MoWSiGe₃ (space group Amm2) | HSE12 | N(E) within ~0.4 eV of EF: 0.077 states/eV per atom
In₃Rh₂La₂ (space group C2/m), (100) facet, 14.1 Å thick film | PBEsol | work function φ: 3.35 eV